According to DFT-r2SCAN, Ba2Ho(BO3)2Cl (space group P2_1/m) has a Ba phonon band center of 96 cm⁻¹, a Ho phonon band center of 144 cm⁻¹, a B phonon band center of 901 cm⁻¹, an O phonon band center of 464 cm⁻¹ and a Cl phonon band center of 125 cm⁻¹.

At the DFT-r2SCAN level, La2CuAlS5 (space group Cmc2_1) shows a La phonon band center of 111 cm⁻¹, a Cu phonon band center of 128 cm⁻¹, an Al phonon band center of 281 cm⁻¹ and a S phonon band center of 236 cm⁻¹.

According to r²SCAN+rVV10, ScOI (space group C2/m) has a Sc phonon band center of 259 cm⁻¹, an O phonon band center of 448 cm⁻¹ and an I phonon band center of 83 cm⁻¹.

At the r²SCAN+rVV10 level, Cu2ZnSnTe2Se2 (space group Fmm2) shows an average phonon frequency of 132 cm⁻¹, a Debye temperature θD from the average phonon frequency of 253 K, a width of the largest phonon bandgap of 0 cm⁻¹, a phonon zero-point energy EZP of 24.5 meV atom⁻¹ and a heat capacity per unit mass at constant volume and 298 K of 0.265 kJ/(kg K).

At the r²SCAN+rVV10 level, Gd2GeI2 (space group P-3m1) shows a Gd phonon band center of 101 cm⁻¹, a Ge phonon band center of 156 cm⁻¹ and an I phonon band center of 81 cm⁻¹.

At the r²SCAN+U level, MnGaTaO6 (space group P4_2nm) shows a Mn phonon band center of 340 cm⁻¹, a Ga phonon band center of 223 cm⁻¹, a Ta phonon band center of 165 cm⁻¹ and an O phonon band center of 475 cm⁻¹.

At the DFT-r2SCAN level, Ca4O3F2 (space group C2/m) shows a Ca phonon band center of 239 cm⁻¹, an O phonon band center of 353 cm⁻¹ and a F phonon band center of 267 cm⁻¹.

At the r²SCAN+rVV10 level, Ba3Sc2S6 (space group I4/mmm) shows a Ba phonon band center of 81 cm⁻¹, a Sc phonon band center of 242 cm⁻¹ and a S phonon band center of 203 cm⁻¹.

According to r²SCAN+rVV10, BaAuAs (space group P6_3/mmc) has a Ba phonon band center of 87 cm⁻¹, an Au phonon band center of 70 cm⁻¹ and an As phonon band center of 139 cm⁻¹.

According to DFT-r2SCAN, Ba3MgRhO6 (space group R-3c) has a Ba phonon band center of 109 cm⁻¹, a Mg phonon band center of 272 cm⁻¹, a Rh phonon band center of 251 cm⁻¹ and an O phonon band center of 360 cm⁻¹.

At the DFT-r2SCAN level, Ba2CaCuGa2F14 (space group C2/c) shows a Ba phonon band center of 94 cm⁻¹, a Ca phonon band center of 228 cm⁻¹, a Cu phonon band center of 212 cm⁻¹, a Ga phonon band center of 261 cm⁻¹ and a F phonon band center of 292 cm⁻¹.

At the DFT-r2SCAN level, Na4TiO4 (space group P-1) shows a Na phonon band center of 205 cm⁻¹, a Ti phonon band center of 383 cm⁻¹ and an O phonon band center of 389 cm⁻¹.

At the DFT-r2SCAN level, monoclinic NiP2 (space group C2/c) shows a Ni phonon band center of 223 cm⁻¹ and a P phonon band center of 343 cm⁻¹.

According to DFT-r2SCAN, Li2CuW2O8 (space group P-1) has a Li phonon band center of 360 cm⁻¹, a Cu phonon band center of 200 cm⁻¹, a W phonon band center of 195 cm⁻¹ and an O phonon band center of 473 cm⁻¹.

At the DFT-r2SCAN level, Fr4RbHg3F12 (space group Im-3m) shows a Fr phonon band center of 41 cm⁻¹, a Rb phonon band center of 115 cm⁻¹, a Hg phonon band center of 104 cm⁻¹ and a F phonon band center of 177 cm⁻¹.

According to r²SCAN+rVV10, MoO2Cl2·H2O (space group Pmn2_1) has a Mo phonon band center of 255 cm⁻¹, an O phonon band center of 440 cm⁻¹, a H phonon band center of 1607 cm⁻¹ and a Cl phonon band center of 179 cm⁻¹.

At the DFT-r2SCAN level, Na4VO4(OH) (space group Pnma) shows a Na phonon band center of 189 cm⁻¹, a V phonon band center of 421 cm⁻¹, an O phonon band center of 389 cm⁻¹ and a H phonon band center of 1596 cm⁻¹.

According to DFT-r2SCAN, Zn2AlCr3S8 (space group R-3m) has a Zn phonon band center of 151 cm⁻¹, an Al phonon band center of 285 cm⁻¹, a Cr phonon band center of 242 cm⁻¹ and a S phonon band center of 280 cm⁻¹.

At the DFT-r2SCAN level, Ca2LuRuO6 (space group P2_1/c) shows a Ca phonon band center of 204 cm⁻¹, a Lu phonon band center of 140 cm⁻¹, a Ru phonon band center of 270 cm⁻¹ and an O phonon band center of 409 cm⁻¹.

At the r²SCAN+U level, GaCrSnO6 (space group P4_2nm) shows an average phonon frequency of 387 cm⁻¹, a Debye temperature θD from the average phonon frequency of 743 K, a width of the largest phonon bandgap of 12 cm⁻¹, a phonon zero-point energy EZP of 72.1 meV atom⁻¹ and a heat capacity per unit mass at constant volume and 298 K of 0.492 kJ/(kg K).

At the DFT-r2SCAN level, Sr2Zr3O8 (space group C2/m) shows a Sr phonon band center of 142 cm⁻¹, a Zr phonon band center of 224 cm⁻¹ and an O phonon band center of 415 cm⁻¹.

According to r²SCAN+rVV10, ordered SiSe1.5S0.5 (space group Cm) has a Si phonon band center of 375 cm⁻¹, a Se phonon band center of 142 cm⁻¹ and a S phonon band center of 253 cm⁻¹.

According to DFT-r2SCAN, AlB2-type BaGa2 has a Ba phonon band center of 74 cm⁻¹ and a Ga phonon band center of 126 cm⁻¹.

According to DFT-r2SCAN, TiCoP (space group Pnma) has a Ti phonon band center of 260 cm⁻¹, a Co phonon band center of 236 cm⁻¹ and a P phonon band center of 365 cm⁻¹.